Calculations on HfZrGeTiO8 (space group P2) with LDA+U (remark: doubtful) yield a hole effective mass (harmonic mean over directions) of 2.012 m0.

Calculations on ScAlO3 (space group R3c) with PBEsol yield a hole effective mass (harmonic mean over directions) of 1.074 m0.

With PBE+D3(BJ), we obtain for Zn4SiGe3N8 (space group P1) a hole effective mass (harmonic mean over directions) of 0.664 m0.

With r2SCAN, we obtain for In2GaAsP2 (space group Cc) a hole effective mass (harmonic mean over directions) of 0.161 m0 and an enthalpy of mixing ΔH_mix from the Cc end members Ga3AsP2 and In3AsP2 of 12.66 meV per atom.

Calculations on t-ZrO2 with PBEsol (remark: doubtful) yield a hole effective mass (harmonic mean over directions) of 1.474 m0.

Calculations on a sheet of ZrSSe (space group P3m1) (2 layers) with PBE+D3(BJ) yield a hole effective mass (harmonic mean over directions) of 0.210 m0.

Calculations on InGaN2 (space group Cm) with PBE+D3(BJ) yield a hole effective mass (harmonic mean over directions) of 0.165 m0.

Calculations on Li3SbSe3 (space group R-3) with PBEsol yield a hole effective mass (harmonic mean over directions) of 1.130 m0.

Calculations on Cd4ZnHgTe6 (space group Pm) with r2SCAN yield a hole effective mass (harmonic mean over directions) of 0.173 m0 and an enthalpy of mixing ΔH_mix from the Pm end members Cd2HgTe3 and Cd2ZnTe3 of 2.423 meV per atom.

With WC, we obtain for Sr2HfZrO6 (space group I4/m) a hole effective mass (harmonic mean over directions) of 2.412 m0.

Calculations on Zn6MoWN8 (space group Pm) with rev-vdW-DF2 yield a hole effective mass (harmonic mean over directions) of 1.452 m0 and an enthalpy of mixing ΔH_mix from the Pmn21 end members Zn3MoN4 and Zn3WN4 of 0.099 meV per atom.

Calculations on CsRbCaZnBr6 (space group F-43m) with PBE+D3 (remark: doubtful) yield a hole effective mass (harmonic mean over directions) of 1.202 m0.

Calculations on Ga2LuScO6 (space group Cm) with r2SCAN (remark: doubtful) yield a hole effective mass (harmonic mean over directions) of 1.633 m0.

With PBE, we obtain for Na2TaNbS6 (space group R3) a hole effective mass (harmonic mean over directions) of 0.925 m0.

With PBE, we obtain for HfGeSi4N8 (space group Pm) a hole effective mass (harmonic mean over directions) of 1.235 m0.

Calculations on WMoS2Te2 (space group Cm) with PBEsol yield a hole effective mass (harmonic mean over directions) of 0.837 m0.